Calculated properties

AlGaAs2 on GaAs at −1% strain, cation first | PBEsol | magnitude of the lattice strain in the barrier layer 1.13 %